tetragonal (P42/nmc) Hf0.5Zr0.5O2 with Mg on 6.25% of the cation sites and compensating vacancies on 3.12% of the O sites, stress-free, one quasi-random Hf15Zr15Mg2O62 cell by r2SCAN+rVV10 -> volume per cation site 33.05 Å³
Pca2₁ HfO2 with Ga on 12.5% and Ta on 12.5% of the cation sites, zero stress, single Hf24Ga4Ta4O64 SQS, homogeneous polarization switching via Pbcm, O ions crossing the cation planes by r2SCAN+rVV10 -> volume per cation site (at the transition state) 31.63 Å³, calculated band gap (at the transition state) 4.01 eV
polar Pca2₁ phase of HfO2 with 12.5 cat.% B and compensating vacancies on 3.12% of O sites, zero stress, single Hf28B4O62 SQS, homogeneous polarization switching via Pbcm, O ions crossing the cation planes by r2SCAN+rVV10 -> volume per cation site (at the transition state) 32.65 Å³, calculated band gap (at the transition state) 4.07 eV
antipolar orthorhombic Pbca Hf0.5Zr0.5O2 with a samarium cation fraction of 6.25% and a compensating oxygen-vacancy concentration of 1.56% of O sites, fully relaxed, single Hf15Zr15Sm2O63 SQS by r2SCAN+rVV10 -> volume per cation site 33.77 Å³
rock salt GaN with compensating vacancies on 4.17% of the cation sites and compensating vacancies on 4.17% of the N sites, no applied stress or strain, modeled with a Ga46N46 cell by r2SCAN+rVV10 -> volume per cation site 19.04 Å³
polar orthorhombic (Pca21) ZrO2 with uncompensated vacancies on 1.56% of the O sites, (111) film at 0% biaxial strain, Zr32O63 cell by r2SCAN+rVV10 -> volume per cation site 33.83 Å³, mean polar displacement of the anions from their fluorite sites 0.298 Å, mean in-plane stress (positive if tensile) 0.0 GPa
wurtzite GaN with Zn on 16.7% of the cation sites and Hf on 16.7% of the cation sites, stress-free, one quasi-random Ga32Zn8Hf8N48 cell, lowest unconstrained path found for polarization reversal in 48 formula units by r2SCAN+rVV10 -> volume per cation site (at the transition state) 24.50 Å³, c/a ratio (at the transition state) 1.616, calculated band gap (at the transition state) 1.73 eV
tetragonal (P42/nmc) phase of Hf0.5Zr0.5O2 doped with Al on 6.25% of cation sites, with 1.56% of the O sites vacant for charge compensation, epitaxial constraint: polar phase (111), biaxial strain -1%, orientation of lowest energy for this phase, 1 SQS, Hf15Zr15Al2O63 by r2SCAN+rVV10 (remark: the tetragonal cell is distorted, and is tetragonal only on average) -> volume per cation site 33.19 Å³, mean in-plane stress (positive if tensile) 0.7 GPa
polar Pca2₁ phase of ZrO2 with 3.12 cat.% Mg and compensating vacancies on 1.56% of O sites, (001) film, biaxial strain ε = -1%, one quasi-random cation arrangement in a Zr31MgO63 cell by r2SCAN+rVV10 -> volume per cation site 33.43 Å³, mean polar displacement of the anions from their fluorite sites 0.282 Å, mean in-plane stress (positive if tensile) -4.6 GPa
aluminum-doped wurtzite Ga0.75Sc0.25N (8.33% of cation sites), fully relaxed, single Ga32Sc12Al4N48 SQS by r2SCAN+rVV10 -> volume per cation site 23.83 Å³, c/a ratio 1.585, mean internal parameter u 0.3843
polar Pca2₁ phase of ZrO2 with 3.12 cat.% Ce, zero stress, single Zr31CeO64 SQS, homogeneous polarization switching via Pbcm, O ions crossing the cation planes by r2SCAN+rVV10 -> volume per cation site (at the transition state) 33.26 Å³, calculated band gap (at the transition state) 2.50 eV
wurtzite ZnO co-doped with Li (25% of cation sites) and Ga (25% of cation sites), fully relaxed, single Zn24Li12Ga12O48 SQS by r2SCAN+rVV10 -> volume per cation site 22.41 Å³, c/a ratio 1.600, mean internal parameter u 0.3798